Relaxed structures from a DFT study of Fe on Ge's site at the 90° Shockley partial in Ge (Fd-3m)

They can include metastable forms and reference structures, such as a clean host or a free molecule. Learned potentials proposed many of the starting structures, and made any amorphous part.

The defect in the dipole's cell (FeGe575, net moment 2 μB), relaxed in r2SCAN:
576
Lattice="19.6782 -19.7375 0.0104 21.9969 19.7375 -0.0297 0 0 16.0607" pbc="T T T"
Ge 20.502 -16.855 0.023
Ge 22.784 -16.017 0.017
Ge 15.726 -13.574 0.018
Ge 22.694 -13.559 0.01
Ge 18.046 -12.742 0.017
Ge 24.974 -12.692 0.004
Ge 11.01 -10.3 0.019
Ge 18.018 -10.273 0.01
Ge 24.948 -10.249 -0.002
Ge 20.341 -9.452 0.005
Ge 20.375 -6.987 0.004
Ge 15.733 -6.158 0.001
Ge 22.701 -6.163 -0.003
Ge 29.58 -6.191 -0.007
Ge 8.613 -6.145 0.011
Ge 36.291 -3.765 0.006
Ge 8.528 -3.668 0
Ge 15.837 -3.688 0
Ge 22.812 -3.7 -0.003
Ge 3.825 -2.878 0.026
Ge 18.21 -2.877 -0.002
Ge 31.891 -2.833 0.025
Ge 18.53 -0.424 0.005
Ge 38.245 -0.439 0.013
Ge 35.886 0.347 -0.005
Ge 1.123 0.416 0.044
Ge 35.5 2.81 0.019
Ge 7.673 2.919 -0.005
Ge 21.158 2.871 -0.003
Ge 14.36 3.022 0.013
Ge 30.639 3.56 0.043
Ge 23.506 3.7 -0.004
Ge 37.81 3.694 0.004
Ge 16.662 3.77 -0.001
Ge 30.66 6.072 0.019
Ge 16.721 6.207 0.001
Ge 23.612 6.162 -0.004
Ge 33.002 6.93 -0.002
Ge 19.027 7.01 -0.005
Ge 25.955 6.969 0
Ge 25.984 9.44 -0.002
Ge 19.045 9.458 0
Ge 14.451 10.268 0.018
Ge 21.349 10.284 -0.007
Ge 28.318 10.254 0.01
Ge 14.418 12.707 0.048
Ge 21.311 12.742 -0.005
Ge 28.291 12.735 -0.002
Ge 16.704 13.533 -0.002
Ge 23.617 13.564 -0.008
Ge 23.518 16.025 -0.006
Ge 18.873 16.839 0.003
Ge 3.491 -0.414 0.089
Ge 7.95 0.449 0.074
Ge 13.927 0.644 0.272
Fe 32.605 -0.609 0.688
Ge 11.606 0.651 1.303
Ge 11.043 3.004 1.84
Ge 12.198 -6.084 1.944
Ge 12.235 -3.577 1.875
Ge 28.982 -0.495 1.928
Ge 24.366 0.402 1.924
Ge 8.717 7.073 1.933
Ge 17.039 -16.853 2.032
Ge 19.335 -16.015 2.03
Ge 19.233 -13.557 2.021
Ge 26.125 -13.524 1.996
Ge 14.513 -12.787 2.026
Ge 21.536 -12.732 2.015
Ge 14.506 -10.293 2.014
Ge 21.503 -10.274 2.009
Ge 28.378 -10.24 1.975
Ge 16.844 -9.459 2.021
Ge 30.691 -9.482 1.993
Ge 9.84 -9.44 2.028
Ge 23.807 -9.439 2.007
Ge 30.68 -7.057 1.995
Ge 16.878 -6.98 2.021
Ge 23.838 -6.987 2.003
Ge 9.845 -6.929 2.014
Ge 19.223 -6.167 2.014
Ge 26.15 -6.171 1.991
Ge 5.032 -3.69 2.038
Ge 19.333 -3.699 2.016
Ge 26.251 -3.718 1.988
Ge 35.204 -2.96 2.047
Ge 21.683 -2.873 2.001
Ge 28.574 -2.932 2.011
Ge 7.354 -2.827 2.045
Ge 14.68 -2.815 1.985
Ge 34.69 -0.569 1.969
Ge 21.985 -0.419 1.982
Ge 17.495 0.426 2.033
Ge 39.353 0.42 2.003
Ge 4.263 2.888 2.018
Ge 17.721 2.884 2.01
Ge 24.669 2.856 1.988
Ge 27.066 3.634 1.983
Ge 34.197 3.551 2.019
Ge 20.044 3.707 2.005
Ge 6.509 3.771 1.98
Ge 13.273 3.901 1.993
Ge 27.134 6.118 1.993
Ge 34.172 6.065 2.006
Ge 20.147 6.165 2.002
Ge 13.298 6.307 2.005
Ge 29.497 6.91 2.037
Ge 15.606 7.043 2.008
Ge 22.467 6.994 2.001
Ge 29.511 9.419 2.015
Ge 15.606 9.473 2.018
Ge 22.499 9.457 2.003
Ge 17.901 10.287 2.005
Ge 24.821 10.278 2.002
Ge 17.859 12.731 2.007
Ge 24.794 12.746 2.003
Ge 20.147 13.559 2.004
Ge 27.115 13.578 2.004
Ge 20.043 16.01 2.002
Ge 22.323 16.848 1.999
Ge 22.006 19.311 2.009
Ge 32.94 -6.19 2.056
Ge 32.909 -3.723 2.096
Ge 15.18 -0.383 2.082
Ge 4.667 0.435 2.094
Ge 31.781 2.718 2.092
Ge 7.082 -0.355 2.199
Ge 31.345 0.251 2.495
Ge 11.741 -0.355 3.607
Ge 11.13 -2.765 3.91
Ge 27.756 0.355 3.889
Ge 35.84 0.387 3.92
Ge 9.887 3.856 3.861
Ge 9.873 6.281 3.917
Ge 20.51 -16.85 4.038
Ge 22.789 -16.01 4.035
Ge 15.737 -13.572 4.029
Ge 22.69 -13.559 4.024
Ge 18.055 -12.742 4.028
Ge 24.977 -12.727 4.015
Ge 11.008 -10.302 4.032
Ge 18.027 -10.277 4.022
Ge 24.939 -10.283 4.011
Ge 20.348 -9.455 4.018
Ge 27.232 -9.463 3.992
Ge 13.337 -9.428 4.012
Ge 20.382 -6.993 4.014
Ge 27.236 -7.036 4.001
Ge 13.352 -6.923 3.987
Ge 29.545 -6.302 4.006
Ge 22.703 -6.163 4.009
Ge 8.682 -6.057 4.032
Ge 15.715 -6.129 4.026
Ge 29.574 -3.897 4.016
Ge 22.813 -3.705 4.001
Ge 15.791 -3.647 4.031
Ge 8.669 -3.534 4.025
Ge 3.797 -2.888 4.035
Ge 18.187 -2.861 4.024
Ge 25.14 -2.884 3.991
Ge 3.47 -0.423 4.042
Ge 25.413 -0.432 3.951
Ge 38.22 -0.431 3.985
Ge 1.14 0.423 4.021
Ge 20.882 0.417 4.022
Ge 28.192 2.795 4.02
Ge 35.506 2.847 4.009
Ge 14.295 2.911 3.977
Ge 21.17 2.872 4.007
Ge 7.621 3.018 4.014
Ge 16.607 3.716 4.012
Ge 23.52 3.696 3.994
Ge 37.823 3.7 4.006
Ge 16.698 6.17 4.012
Ge 23.624 6.164 4.001
Ge 33.003 6.926 4.019
Ge 19.008 6.987 4.007
Ge 25.97 6.975 3.996
Ge 12.16 7.077 4.008
Ge 19.035 9.439 4.007
Ge 12.15 9.498 4.012
Ge 26.003 9.456 4.002
Ge 14.453 10.281 4.017
Ge 21.339 10.271 4.01
Ge 28.342 10.29 4.012
Ge 14.428 12.717 4.034
Ge 21.303 12.729 4.01
Ge 28.338 12.789 4.006
Ge 16.716 13.528 4.026
Ge 23.606 13.554 4.007
Ge 23.499 16.012 4.005
Ge 18.896 16.848 4.012
Ge 36.327 -3.772 4.052
Ge 18.507 -0.408 4.079
Ge 14.036 0.448 4.06
Ge 30.639 3.536 4.125
Ge 30.658 6.057 4.069
Ge 31.794 -2.98 4.181
Ge 8.048 0.629 4.302
Ge 31.241 -0.644 4.817
Ge 10.358 0.641 5.343
Ge 28.914 -0.646 5.773
Ge 10.923 2.983 5.869
Ge 17.024 -16.859 6.05
Ge 19.325 -16.025 6.047
Ge 19.227 -13.565 6.04
Ge 26.122 -13.511 6.037
Ge 14.557 -12.738 6.036
Ge 21.53 -12.741 6.034
Ge 14.529 -10.26 6.018
Ge 21.493 -10.284 6.029
Ge 28.384 -10.258 5.995
Ge 23.796 -9.457 6.018
Ge 30.684 -9.459 6.03
Ge 9.838 -9.445 6.04
Ge 16.862 -9.444 6.027
Ge 16.893 -6.974 6.021
Ge 23.816 -7.01 6.019
Ge 30.68 -7.038 6.036
Ge 9.843 -6.938 6.037
Ge 19.236 -6.164 6.02
Ge 26.121 -6.206 6.009
Ge 12.192 -6.091 6.011
Ge 26.181 -3.77 6.011
Ge 5.014 -3.711 6.032
Ge 19.347 -3.702 6.016
Ge 12.221 -3.587 5.985
Ge 28.482 -3.026 5.997
Ge 21.697 -2.872 6.01
Ge 35.178 -2.919 6.041
Ge 7.316 -2.823 6.022
Ge 22.007 -0.42 6.014
Ge 34.924 -0.448 6
Ge 24.351 0.417 5.98
Ge 39.375 0.416 5.985
Ge 4.268 2.899 6.032
Ge 17.707 2.877 6.022
Ge 24.646 2.871 6.008
Ge 13.233 3.745 5.993
Ge 20.04 3.699 6.012
Ge 27.022 3.674 6.002
Ge 34.321 3.674 6.045
Ge 6.519 3.792 6.043
Ge 27.116 6.147 6.012
Ge 34.234 6.147 6.025
Ge 13.267 6.192 5.999
Ge 20.144 6.161 6.014
Ge 29.471 6.948 6.042
Ge 8.731 7.047 5.953
Ge 15.57 7.004 6.014
Ge 22.469 6.983 6.01
Ge 15.586 9.45 6.023
Ge 22.498 9.446 6.013
Ge 29.501 9.442 6.024
Ge 17.895 10.25 6.017
Ge 24.821 10.264 6.011
Ge 17.866 12.69 6.017
Ge 24.788 12.732 6.011
Ge 20.146 13.556 6.017
Ge 27.107 13.559 6.012
Ge 20.056 16.013 6.019
Ge 22.338 16.851 6.017
Ge 22.052 19.32 6.007
Ge 32.978 -6.26 6.073
Ge 32.959 -3.839 6.127
Ge 14.634 -2.814 6.065
Ge 6.8 -0.384 6.131
Ge 4.495 0.431 6.075
Ge 17.325 0.432 6.088
Ge 32.003 2.797 6.143
Ge 14.898 -0.345 6.199
Ge 32.651 0.396 6.476
Ge 10.226 -0.389 7.623
Ge 27.921 0.346 7.845
Ge 10.851 -2.802 7.918
Ge 25.508 -0.432 7.95
Ge 9.889 3.841 7.91
Ge 22.786 -16.018 8.049
Ge 22.695 -13.559 8.042
Ge 18.054 -12.736 8.049
Ge 24.973 -12.693 8.036
Ge 18.022 -10.269 8.041
Ge 24.947 -10.251 8.03
Ge 13.345 -9.453 8.028
Ge 20.343 -9.449 8.036
Ge 27.248 -9.434 8.003
Ge 13.378 -6.964 8.002
Ge 20.374 -6.986 8.034
Ge 27.268 -6.994 8.017
Ge 15.733 -6.157 8.031
Ge 22.698 -6.163 8.027
Ge 29.576 -6.193 8.037
Ge 8.611 -6.145 8.042
Ge 36.325 -3.796 8.022
Ge 8.526 -3.667 8.031
Ge 15.837 -3.687 8.029
Ge 22.803 -3.701 8.026
Ge 29.611 -3.747 8.043
Ge 18.21 -2.876 8.025
Ge 25.134 -2.878 8.014
Ge 18.531 -0.423 8.029
Ge 38.348 -0.435 8.017
Ge 20.87 0.418 8.003
Ge 36.045 0.378 7.981
Ge 28.207 2.812 7.98
Ge 7.671 2.917 8.026
Ge 21.157 2.872 8.023
Ge 14.36 3.022 8.041
Ge 23.505 3.699 8.017
Ge 37.829 3.707 8.041
Ge 16.662 3.772 8.025
Ge 30.65 6.087 8.041
Ge 16.719 6.211 8.024
Ge 23.612 6.161 8.022
Ge 9.865 6.262 7.962
Ge 32.999 6.935 8.027
Ge 12.164 7.037 8.002
Ge 19.028 7.007 8.024
Ge 25.954 6.969 8.023
Ge 25.982 9.44 8.025
Ge 12.159 9.457 8.008
Ge 19.047 9.454 8.028
Ge 14.458 10.255 8.041
Ge 21.351 10.281 8.022
Ge 28.317 10.253 8.036
Ge 21.313 12.738 8.024
Ge 28.289 12.735 8.026
Ge 16.721 13.507 8.017
Ge 23.619 13.562 8.022
Ge 23.521 16.023 8.025
Ge 18.897 16.834 8.026
Ge 20.505 -16.855 8.057
Ge 15.736 -13.564 8.051
Ge 11.008 -10.296 8.051
Ge 3.827 -2.879 8.057
Ge 3.496 -0.415 8.125
Ge 1.134 0.416 8.086
Ge 7.946 0.448 8.107
Ge 35.528 2.819 8.054
Ge 30.62 3.586 8.063
Ge 14.435 12.685 8.07
Ge 31.923 -2.982 8.164
Ge 13.929 0.643 8.301
Ge 32.501 -0.649 8.724
Ge 11.607 0.65 9.333
Ge 34.792 -0.638 9.802
Ge 12.235 -3.576 9.906
Ge 11.044 3.002 9.87
Ge 26.123 -13.529 10.028
Ge 21.535 -12.733 10.047
Ge 14.501 -10.3 10.044
Ge 21.5 -10.275 10.041
Ge 28.375 -10.252 10.006
Ge 30.688 -9.499 10.023
Ge 23.803 -9.44 10.038
Ge 30.681 -7.081 10.027
Ge 23.831 -6.989 10.034
Ge 9.844 -6.927 10.045
Ge 19.219 -6.169 10.044
Ge 26.14 -6.171 10.023
Ge 12.198 -6.083 9.975
Ge 19.326 -3.701 10.045
Ge 26.231 -3.718 10.023
Ge 35.221 -3.029 10.049
Ge 21.674 -2.874 10.031
Ge 14.681 -2.814 10.015
Ge 28.789 -0.451 9.967
Ge 21.964 -0.419 10.013
Ge 24.331 0.408 9.958
Ge 17.722 2.888 10.039
Ge 24.655 2.86 10.017
Ge 34.169 3.524 10.044
Ge 27.048 3.646 10.01
Ge 20.046 3.707 10.036
Ge 6.507 3.766 10.012
Ge 13.274 3.899 10.023
Ge 34.158 6.048 10.031
Ge 27.127 6.127 10.023
Ge 20.147 6.165 10.034
Ge 13.3 6.304 10.034
Ge 15.61 7.036 10.037
Ge 22.469 6.992 10.031
Ge 8.715 7.064 9.964
Ge 29.507 9.424 10.045
Ge 15.613 9.463 10.046
Ge 22.498 9.455 10.034
Ge 17.905 10.28 10.036
Ge 24.821 10.276 10.033
Ge 17.866 12.722 10.038
Ge 24.792 12.744 10.035
Ge 20.152 13.556 10.034
Ge 27.114 13.576 10.036
Ge 20.05 16.006 10.034
Ge 22.328 16.846 10.032
Ge 17.043 -16.858 10.069
Ge 19.337 -16.017 10.064
Ge 19.232 -13.56 10.054
Ge 14.502 -12.797 10.056
Ge 16.839 -9.464 10.051
Ge 9.838 -9.438 10.059
Ge 16.874 -6.983 10.051
Ge 32.969 -6.29 10.113
Ge 5.03 -3.691 10.071
Ge 28.542 -2.915 10.054
Ge 7.353 -2.828 10.078
Ge 15.185 -0.382 10.111
Ge 4.662 0.433 10.133
Ge 17.502 0.428 10.062
Ge 39.359 0.415 10.053
Ge 31.703 2.764 10.138
Ge 4.262 2.885 10.051
Ge 29.489 6.918 10.066
Ge 22.01 19.308 10.052
Ge 32.955 -3.871 10.164
Ge 7.079 -0.356 10.234
Ge 31.078 0.358 10.397
Ge 11.745 -0.355 11.638
Ge 11.131 -2.764 11.941
Ge 35.73 0.335 11.918
Ge 27.653 0.381 11.948
Ge 9.888 3.852 11.891
Ge 9.873 6.276 11.948
Ge 24.975 -12.731 12.045
Ge 24.935 -10.287 12.041
Ge 20.34 -9.462 12.048
Ge 27.228 -9.469 12.02
Ge 13.333 -9.433 12.043
Ge 20.374 -7 12.045
Ge 27.229 -7.043 12.028
Ge 13.351 -6.925 12.018
Ge 29.538 -6.312 12.026
Ge 22.693 -6.167 12.04
Ge 29.564 -3.908 12.035
Ge 22.797 -3.71 12.033
Ge 25.117 -2.885 12.023
Ge 25.344 -0.428 12.001
Ge 38.152 -0.443 12
Ge 35.476 2.809 12.03
Ge 14.297 2.911 12.008
Ge 21.169 2.872 12.041
Ge 7.622 3.015 12.045
Ge 16.609 3.716 12.044
Ge 23.52 3.697 12.031
Ge 37.799 3.676 12.032
Ge 16.699 6.171 12.046
Ge 23.624 6.165 12.035
Ge 32.994 6.917 12.047
Ge 19.01 6.988 12.041
Ge 25.97 6.975 12.033
Ge 12.16 7.07 12.038
Ge 19.034 9.441 12.044
Ge 12.153 9.488 12.041
Ge 26.002 9.456 12.036
Ge 21.339 10.272 12.043
Ge 28.341 10.289 12.046
Ge 21.3 12.73 12.045
Ge 28.338 12.788 12.039
Ge 23.604 13.553 12.041
Ge 23.496 16.012 12.041
Ge 18.895 16.846 12.041
Ge 20.507 -16.854 12.073
Ge 22.787 -16.013 12.067
Ge 15.721 -13.591 12.058
Ge 22.687 -13.562 12.055
Ge 18.042 -12.755 12.058
Ge 11.005 -10.308 12.062
Ge 18.018 -10.287 12.053
Ge 8.682 -6.057 12.064
Ge 15.713 -6.131 12.057
Ge 36.331 -3.779 12.081
Ge 15.791 -3.647 12.063
Ge 8.67 -3.534 12.057
Ge 3.795 -2.889 12.069
Ge 18.186 -2.861 12.056
Ge 3.461 -0.424 12.083
Ge 18.508 -0.407 12.114
Ge 1.126 0.419 12.07
Ge 14.04 0.448 12.091
Ge 20.883 0.417 12.063
Ge 28.157 2.811 12.054
Ge 30.641 6.073 12.108
Ge 14.465 10.242 12.061
Ge 14.449 12.663 12.087
Ge 16.719 13.519 12.055
Ge 31.796 -3.018 12.169
Ge 30.595 3.565 12.174
Ge 8.05 0.627 12.334
Ge 31.225 -0.66 12.657
Ge 10.362 0.64 13.373
Ge 28.921 -0.652 13.737
Ge 10.924 2.983 13.9
Ge 14.52 -10.275 14.048
Ge 28.381 -10.26 14.023
Ge 23.792 -9.461 14.047
Ge 23.811 -7.013 14.047
Ge 26.115 -6.207 14.034
Ge 12.192 -6.091 14.041
Ge 26.174 -3.771 14.032
Ge 19.344 -3.705 14.05
Ge 12.222 -3.587 14.015
Ge 28.473 -3.028 14.01
Ge 21.693 -2.874 14.047
Ge 34.802 -0.483 14.029
Ge 24.344 0.417 14.048
Ge 39.292 0.4 14.028
Ge 24.644 2.871 14.05
Ge 13.234 3.746 14.025
Ge 20.041 3.699 14.046
Ge 13.268 6.192 14.032
Ge 20.144 6.161 14.047
Ge 8.73 7.044 13.982
Ge 22.469 6.984 14.044
Ge 22.498 9.447 14.047
Ge 24.821 10.264 14.045
Ge 24.788 12.732 14.044
Ge 27.107 13.559 14.045
Ge 22 19.317 14.045
Ge 17.005 -16.869 14.078
Ge 19.311 -16.034 14.076
Ge 19.218 -13.573 14.07
Ge 26.121 -13.512 14.067
Ge 14.538 -12.76 14.064
Ge 21.523 -12.746 14.064
Ge 21.488 -10.289 14.059
Ge 16.854 -9.454 14.057
Ge 30.682 -9.468 14.055
Ge 9.838 -9.447 14.071
Ge 16.888 -6.981 14.052
Ge 30.675 -7.047 14.056
Ge 9.844 -6.94 14.067
Ge 32.973 -6.279 14.095
Ge 19.231 -6.169 14.052
Ge 32.935 -3.857 14.14
Ge 5.014 -3.712 14.064
Ge 35.155 -2.933 14.058
Ge 7.316 -2.823 14.053
Ge 14.635 -2.813 14.096
Ge 22.002 -0.422 14.063
Ge 4.499 0.431 14.106
Ge 17.326 0.432 14.123
Ge 4.268 2.898 14.063
Ge 17.708 2.877 14.055
Ge 34.28 3.624 14.068
Ge 27.018 3.675 14.054
Ge 6.519 3.791 14.073
Ge 27.115 6.147 14.052
Ge 34.212 6.113 14.051
Ge 15.573 6.997 14.055
Ge 29.471 6.95 14.087
Ge 15.59 9.439 14.071
Ge 29.5 9.443 14.062
Ge 17.891 10.258 14.054
Ge 17.857 12.703 14.06
Ge 20.14 13.56 14.052
Ge 20.044 16.018 14.057
Ge 22.327 16.853 14.052
Ge 6.803 -0.384 14.163
Ge 14.899 -0.345 14.231
Ge 31.95 2.736 14.159
Ge 32.482 0.273 14.478
Ge 10.229 -0.389 15.652
Ge 10.852 -2.802 15.947
Ge 28.022 0.319 15.88
Ge 9.89 3.843 15.94
Ge 27.25 -9.43 16.03
Ge 13.378 -6.966 16.032
Ge 27.27 -6.988 16.039
Ge 29.633 -3.742 16.041
Ge 25.147 -2.877 16.044
Ge 25.569 -0.436 15.987
Ge 20.867 0.418 16.046
Ge 28.229 2.795 16.017
Ge 9.864 6.266 15.992
Ge 12.163 7.04 16.034
Ge 12.156 9.464 16.04
Ge 13.345 -9.456 16.057
